DFT results

According to rev-vdW-DF2 on r2SCAN+rVV10 geometries, single Mn atom on freestanding pristine monolayer GaS (remark: the same calculation in r2SCAN+rVV10 missed its lab check) has an adsorption energy at the most stable site, relative to the isolated atom (positive = bound) of 1.54 eV and an energy of the transition state for crossing the sheet, with the free atom as zero of -0.15 eV.

At the B2GP-PLYP-D3(BJ)//ωB97X-D3(BJ) level, the gas-phase dissociative electron attachment e⁻ + W(CO)(PH3) → W(PH3)⁻ (rearranged) + CO (remark: not checked against measurements) shows a 0 K thermochemical limit for the reaction of -0.07 eV.

At the optB88-vdW//rev-vdW-DF2 level, the dissociation of adsorbed H₂O into adsorbed OH and H on Mo(110) with 2.3 preadsorbed Cp ligands per nm² (in-plane cell area 1.75 nm²) (remark: not checked against measurements) shows an energy of reaction with all species adsorbed separately of -1.40 eV.

At the r2SCAN level, an H atom (of a hydroxyl; nearest O at 0.982 and 1.72 Å; its O has Ga at 1.96 Å (which has 5 O), Ga at 1.99 Å (5 O)) at interstitial H (charge -1; as a hydroxyl; nearest metals Ga at 2.6 Å, Zn at 2.6 Å, Ga at 2.7 Å, Zn at 2.7 Å and In at 3.0 Å) in amorphous InGaZnO₄ generated with a cooling rate of 270 K/ps (remark: such values missed their lab check, which had only other elements; a learned potential made the glass; it may ionize in a larger cell; metals trap two of the electrons, and in HSE06 such forms are almost never as stable as charge +1; includes a lasting rearrangement of the glass) shows a ²H quadrupole coupling constant C_Q of 0.237 MHz and an EFG asymmetry parameter η of 0.01.

At the r2SCAN level, an interstitial metal atom, Y, in a-SiN:H with hydrogen concentration of 20 at.% (charge 0 e, most stable site in each amorphous cell, cell-averaged) (remark: the glass is a bond-switching model; the guest binds to a flaw of the glass in some cells) shows an electrons lost by Y according to Bader charge analysis of 1.99 e and a net spin magnetization of 1 μB.

According to HSE06, O-vacancy defect in a-In-Ga-Zn-O of metal composition In:Ga:Zn = 1:1:2 (atomic) (N = 162 atoms, sample 6) (remark: a learned potential made the glass; not checked against measurements) has a percolation barrier for migration, referenced to the deepest site, charge +2 of 1.17 eV.

At the LAK on r2SCAN geometries level, an In atom (bonded to 6 O; 3.84 Å from the defect) at interstitial H (charge +1; as a hydroxyl; nearest metals Zn at 2.4 Å, In at 2.4 Å, In at 2.7 Å, In at 2.8 Å and In at 3.0 Å) in a-InGaZnO (In:Ga:Zn = 4:2:3) (remark: such values missed their lab check, which had only other elements; a learned potential made the glass) shows a C_Q(¹¹⁵In) of -156 MHz.

According to r2SCAN+rVV10 on rescaled r2SCAN geometries, one S atom captured by the Al monovacancy in AlRu (Pm3̄m) (S neighboring 8 Ru and 6 Al, vacancy creation included, reference states: S₂(g) for added S, elemental aluminum for removed Al) (remark: not checked against measurements) has an energy of solution ΔE_sol (ZPE not included) of 0.59 eV and an E_sol incl. r2SCAN ZPE of 0.60 eV.

At the LAK + Boltzmann transport with a constant mean free path level, PdHfGe (P2₁/m) (r2SCAN-relaxed structure, b < a < c) (remark: not checked against measurements) shows an orbital magnetoresistance with the field perpendicular to the current (three-axis average, field × mean free path = 100 T nm) of 3.1 %, an orbital magnetoresistance with the field perpendicular to the current (three-axis average, field × mean free path = 1000 T nm) of 81 %, an orbital Δρ/ρ (B ∥ I, three-axis average, Bℓ = 100 T nm) of 1.8 % and an orbital Δρ/ρ (B ∥ I, three-axis average, Bℓ = 1000 T nm) of 30 %.

At the PBE0-D3(BJ)//ωB97X-D3(BJ) level, the reactant complex of the gas-phase ligand exchange Ir(EtCp)(cod) + Al(CH3)3 → Ir(CH3)(cod) + Al(EtCp)(CH3)2 (singlet; cod: 1,5-cyclooctadiene) (remark: not checked against measurements) shows a ΔH(298 K) relative to separated reactants of -36.6 kJ mol⁻¹.

At the binary-encounter-Bethe (BEB) theory on Hartree-Fock orbitals with an ωB97M-V threshold level, gaseous NbOF (name: fluorooxoniobium) (remark: not checked against measurements; Hartree-Fock's electronic state may differ from DFT's) shows an electron-impact total ionization cross section (TICS) at 10 eV of 0.263 Å², an electron-impact total ionization cross section (TICS) at 12 eV of 0.570 Å², an electron-impact total ionization cross section (TICS) at 15 eV of 1.15 Å², an electron-impact total ionization cross section (TICS) at 20 eV of 2.45 Å², an electron-impact total ionization cross section (TICS) at 30 eV of 4.37 Å² and an electron-impact total ionization cross section (TICS) at 50 eV of 6.02 Å².

At the r2SCAN + SOC + Boltzmann transport with a constant relaxation time level, Zr3Al3C5 (P63/mmc) (r2SCAN structure) (remark: the same calculation in r2SCAN missed its lab check on Hall coefficients for a constant mean free path; so anisotropic that a polycrystal's value can lie far from the mean; numerically unsure, as it hardly conducts in one direction) shows an ordinary R_H at 295 K (H ∥ a, low-field limit, negative if electron-like) of -6.55 ×10⁻¹⁰ m³/C, a normal Hall coefficient at 295 K in a weak magnetic field parallel to c (negative for n-type conduction) of -5.17 ×10⁻¹⁰ m³/C and an orientation-averaged normal Hall coefficient at 295 K (low field, negative for n-type conduction) of -6.09 ×10⁻¹⁰ m³/C.

At the rev-vdW-DF2 level, the surface reaction CH₃CH* → CH₂CH* + H* on the Si-terminated IrSi(011) surface (axes b < a < c) (remark: this method missed its lab check) shows a forward activation barrier from the adsorbed reactant of 1.07 eV.

According to ωB97X-D3(BJ), gaseous MoH2(CH2CHCH2)Cp(CO) has a molecular dipole moment of 3.31 D.

According to r2SCAN-D4//ωB97X-D3(BJ), the gas-phase dissociative ionization e⁻ + FeCl(CO)4 → Fe(CO)4⁺ + Cl + 2 e⁻ (remark: not checked against measurements; a ground state's spin is unsure) has a 0 K thermochemical limit for the reaction of 10.81 eV.

According to B3LYP-D4/C-PCM with no outer waters, [SiO₂(C₆H₅O)(OH)]2- (solvent: water) (tetrahedral, singlet, ligand bound by 1 phenolic O; ligand, in any protonation state: phenolate) has a bond length from Si to the ligand's phenolic O of 1.740 Å, a Si–O distance (terminal oxo) of 1.590 Å and a Si–OH bond length of 1.709 Å.

At the r2SCAN-D4//ωB97X-D3(BJ) level, the gas-phase dissociation HfMe(NMe2)2 → HfMe(NMe2) + NMe2 (remark: not checked against measurements; the spin-orbit correction may lower a closed shell slightly too much) shows a bond dissociation energy at 0 K of 3.93 eV.

At the r2SCAN with half a core hole level, an O atom (neighbours Ga at 1.88 Å (which has 4 O), In at 2.10 Å (5 O), In at 2.11 Å (4 O); 2.62 Å from the defect) at an O vacancy (charge 0; the missing O was bonded to 4 In; nearest metals In at 1.7 Å, In at 1.9 Å, In at 2.4 Å, In at 2.7 Å and In at 3.5 Å) in a-InGaZnO (In:Ga:Zn = 4:1:1) (spectrum broadened by 1 eV, photon energies calibrated using the experimental ZnO peak) (remark: such values missed their lab check; a learned potential made the glass) shows an O K-edge absorption onset at a cross section of 0.25 Mb of 531.67 eV, a spectral centroid E_c of the oxygen K-edge absorption in the range 528 to 548 eV of 538.42 eV, an energy of the 1st of 2 peaks in the oxygen K-edge X-ray absorption spectrum of 535.8 eV and an O K-edge NEXAFS peak energy (2nd peak out of 2) of 545.1 eV.

At the r2SCAN+rVV10 level, the reaction TiCl4 → TiCl3* + Cl* on bare Co(0001) surface (A = 0.84 nm² per cell) (remark: this method missed its lab check on barriers) shows an E_a from the adsorbed state of 0.20 eV and a transition-state energy relative to the separated reactants of -2.49 eV.

According to r2SCAN+rVV10, polar orthorhombic (Pca21) ZrO2 with Sn on 12.5% of the cation sites (stress-free, one quasi-random Zr28Sn4O64 cell) has a volume per cation of 33.94 Å3 and an average polar anion displacement relative to the fluorite structure of 0.266 Å.

According to BEEF-vdW on rescaled rev-vdW-DF2 geometries, subsurface interstitial F under the Al-terminated γ-TiAl(110) surface (indices of the four-atom cell, 1.5 F atoms/nm², most stable site up to 2.15 Å deep) (remark: the same calculation in rev-vdW-DF2 missed its lab check on pure metals) has a solution energy E_sol of F relative to HF(g) − ½ H₂(g) (E_sol < 0 exothermic) of 0.81 eV and a relative energy (on-surface fluorine taken as zero) of 2.37 eV.

At the PBE0-D3(BJ)//ωB97X-D3(BJ) level, the polar dissociation of an isolated BCl(NH₃) molecule to BCl⁻ and NH₃⁺ by electron impact (remark: not checked against measurements) shows a 0 K thermochemical limit for the reaction of 10.28 eV.

According to transition-state theory on r2SCAN+rVV10, the reaction [C4H12NSi]* + Ru(EtCp)2 → EtCp* + [C4H12NSi]Ru(EtCp)* (Ru(EtCp)2 = bis(ethylcyclopentadienyl)ruthenium) at a full inhibitor layer of bis(dimethylamino)dimethylsilane (bound by SiMe2(NMe2)2 + H* → SiC4H12N* + C2H7N; 2.3 per nm²) on hydroxylated monoclinic ZrO2(-111), with 4.5 bridging OH per nm² (1.33 nm² cell, gas at 10 Pa) (remark: not checked against measurements; from a constrained structure, not a true saddle; the reference layer relaxed to a lower form; with estimated vibrations) has an Arrhenius activation energy of the reaction from the adsorbed state at 250 °C of 5.64 eV, a base-10 logarithm of the Arrhenius A factor for reaction from the adsorbed precursor state in s⁻¹ at 250 °C of 12.5, a log10 of the forward rate constant from the adsorbed state (s⁻¹) at 250 °C of -41.9 and a log10 of the reaction probability per surface collision at 250 °C of -55.6.

At the HISS level, amorphous indium zinc oxide (2:1 In:Zn) with one O replaced by F (Fermi level at the conduction-band minimum, relative to ½F₂ and ½O₂) (remark: a learned potential made the glass; not checked against measurements; only 8 of 16 sites gave a value; the sites that gave a value needn't be typical; some sites trap no further electrons; some of its traps are shallow in r2SCAN, and may ionise in a larger cell) shows a σ of the defect formation energy E^f over all sampled sites for q = -1 of 0.61 eV.